First-principles data

Task: estimate the HSE result for the (010) surface of monoclinic Ca3YHf2As6 (space group C2/m) (5.9 Å slab).
Answer: average DOS within approximately ±0.2 eV of the Fermi level 0.282 states/eV per atom

Q: What does HSE give for the (101) surface of tetragonal MgSc5Pt4 (space group P4/mmm) (9.8 Å slab)?
A: The average DOS within approximately ±0.2 eV of the Fermi level is 0.551 states/eV per atom.

Q: What does HSE12s give for the (010) surface of monoclinic La3Pt2Ge4 (space group C2/m) (8.7 Å slab)?
A: The average DOS within approximately ±0.2 eV of the Fermi level is 0.618 states/eV per atom.

Task: estimate the vdW-DF3-opt2 result for a (10-10) surface slab of Sc3Pt2 (~12 Å thick, outermost Pt replaced by Pd).
Answer: average DOS within approximately ±0.2 eV of the Fermi level 0.851 states/eV per atom

Q: What does HSE give for the (11-20) surface of hexagonal Pt2Zn4AlSi (space group P-6m2) (8.4 Å slab)?
A: The average DOS within approximately ±0.2 eV of the Fermi level is 0.176 states/eV per atom.

Q: What does r²SCAN give for monoclinic VSnSSe3 (space group Pm)?
A: The average DOS within approximately ±0.2 eV of the Fermi level is 0.392 states/eV per atom, the spin polarization around the Fermi energy is 61.62 % and the maximum site-projected spin moment is 1.345 Bohr magnetons.

Q: What does HSE give for a (0001) film of Au8AgZn6 (about 11 Å thick (on the ordered crystal's own axes), with Pd for the outermost Au) (remark: doubtful)?
A: The average DOS within approximately ±0.2 eV of the Fermi level is 0.306 states/eV per atom.

Task: estimate the r²SCAN result for the (10-10) surface of rhombohedral Ti4Ru (space group R-3m) (6.4 Å slab).
Answer: average DOS within approximately ±0.2 eV of the Fermi level 1.355 states/eV per atom

Task: estimate the DFT-LDA result for the (101) surface of tetragonal TiCuGeSi (space group P4/nmm) (10.0 Å slab).
Answer: average DOS within approximately ±0.2 eV of the Fermi level 0.658 states/eV per atom

Q: What does GGA-PBEsol give for the (11-20) surface of trigonal Rh3Zn2Sb (space group P-3m1) (4.3 Å slab)?
A: The average DOS within approximately ±0.2 eV of the Fermi level is 0.764 states/eV per atom.

Task: estimate the r2SCAN+SOC result for the (100) surface of tetragonal Ta7Nb (space group I4/mmm) (7.0 Å slab) (remark: doubtful).
Answer: average DOS within approximately ±0.2 eV of the Fermi level 1.267 states/eV per atom

Task: estimate the mBEEF result for the (010) surface of orthorhombic NbCo (space group Pnma) (5.9 Å slab).
Answer: average DOS within approximately ±0.2 eV of the Fermi level 1.003 states/eV per atom

Task: estimate the GGA-PBEsol result for the (110) surface of tetragonal Ca4Au5In (space group P4/mmm) (7.6 Å slab).
Answer: average DOS within approximately ±0.2 eV of the Fermi level 0.566 states/eV per atom

Q: What does GAM give for the (10-10) surface of trigonal Hf2Ni4ZnAl (space group P-3m1) (10.5 Å slab)?
A: The average DOS within approximately ±0.2 eV of the Fermi level is 0.635 states/eV per atom.

Task: estimate the HSEsol result for the (10-10) surface of hexagonal Pd6Sb2P (space group P-62m) (6.0 Å slab).
Answer: average DOS within approximately ±0.2 eV of the Fermi level 0.223 states/eV per atom

Q: What does r²SCAN give for the (100) surface of orthorhombic Cu2GeSeTe2 (space group Imm2) (6.4 Å slab) (remark: doubtful)?
A: The average DOS within approximately ±0.2 eV of the Fermi level is 0.241 states/eV per atom.

Task: estimate the r2SCAN+SOC result for hexagonal Hf2ZrNbN4 (space group P-6m2).
Answer: average DOS within approximately ±0.2 eV of the Fermi level 0.356 states/eV per atom

Task: estimate the GGA-PBEsol result for the (100) surface of tetragonal ZrTiSi (space group P4/nmm) (5.6 Å slab).
Answer: average DOS within approximately ±0.2 eV of the Fermi level 1.429 states/eV per atom

Task: estimate the GGA-PBEsol result for the (010) surface of orthorhombic CrRh2 (space group Cmcm) (13.7 Å slab).
Answer: average DOS within approximately ±0.2 eV of the Fermi level 1.346 states/eV per atom

Task: estimate the HSE result for a (001) surface slab of AuAg4 (around 10 Å thick, {100} surface in the parent cubic setting, substitutional Li on the outermost Ag sites).
Answer: average DOS within approximately ±0.2 eV of the Fermi level 0.310 states/eV per atom

Q: What does HSE give for the (10-10) surface of rhombohedral ScHf2Rh4Zn (space group R-3m) (3.9 Å slab)?
A: The average DOS within approximately ±0.2 eV of the Fermi level is 0.397 states/eV per atom.

Task: estimate the r²SCAN result for the (10-10) surface of Sc4Zn3Si (space group R-3m) (5.4 Å film).
Answer: average DOS within approximately ±0.2 eV of the Fermi level 0.929 states/eV per atom

Task: estimate the GGA-PBEsol result for tetragonal YCuBi2 (space group P4/nmm) (remark: doubtful).
Answer: average DOS within approximately ±0.2 eV of the Fermi level 0.330 states/eV per atom

Task: estimate the SOGGA result for the (11-20) surface of PdCu2Sn2 (space group P-6m2) (6.6 Å film).
Answer: average DOS within approximately ±0.2 eV of the Fermi level 0.474 states/eV per atom